{"compound": "C₁₂H₁₂Br₂CuN₂", "space_group": "C2/c", "method": "r2SCAN+rVV10", "J_s [T]": 0.039}
{"compound": "Sc5Bi3S", "space_group": "P63/mcm", "method": "r2SCAN", "J_s [T]": 0.070, "Fermi-level spin polarization [%]": -18}
{"compound": "Sc₅HfAl₃", "space_group": "P6₃/mcm", "method": "r2SCAN", "J_s [T]": 0.058, "Fermi-level spin polarization [%]": 37}
{"compound": "Y₃Sc₃CoIn₂", "space_group": "P-62m", "method": "r2SCAN", "J_s [T]": 0.11, "Fermi-level spin polarization [%]": 55}